First-principles data

GePb3 (space group P-4m2) by GGA-PBE → formation energy 0.27 eV/atom
NaLiAu2Se2 (space group P4mm) by GGA-PBEsol → formation energy -0.44 eV/atom
WB2 (space group R-3m) by r2SCAN meta-GGA (remark: doubtful: it includes the strain energy of another functional's geometry) → formation energy -0.33 eV/atom
ZnPdLa4O8 (space group C2/m) by GGA-PBE → formation energy -2.55 eV/atom
RuMo (space group R-3m) by MACE-MPA-0 (machine-learned potential) → formation energy 0.14 eV/atom
Zn2CaP2 (space group P-3m1) by GGA-PBEsol → formation energy -0.71 eV/atom
SnGe4Se2Te3 (space group I4mm) by DFT-LDA → formation energy -0.10 eV/atom
beta-germanium nitride (space group P63/m) by MS2 (remark: doubtful: it includes the strain energy of another functional's geometry) → formation energy -0.05 eV/atom [measured: Ge3N4 (phase not stated): formation enthalpy = -15.1 kcal/mol, or -0.0935 eV/atom (298 K)]
Pb3GeTe4 (space group P4/mmm) by WC (remark: doubtful: it includes the strain energy of another functional's geometry) → formation energy -0.25 eV/atom
GaPd2Eu (space group Pnma) by PBE+U → formation energy -0.71 eV/atom
Ga4PAs2Sb (space group Amm2) by vdW-DF2 → formation energy -0.27 eV/atom
Pd2PSb2Br (space group P21) by GGA-PBEsol → formation energy -0.35 eV/atom
SnZrPb2O6 (space group I4mm) by GGA-PBEsol → formation energy -2.04 eV/atom
NbScSe4 (space group P-6m2) by PET-MAD-S 1.6 (machine-learned potential) (remark: doubtful: it includes the strain energy of another functional's geometry) → formation energy -1.06 eV/atom
ZrMoCN (space group R3m) by r2SCAN meta-GGA → formation energy -0.87 eV/atom
Ru3Ge2 (space group P-6m2) by r2SCAN meta-GGA → formation energy 0.09 eV/atom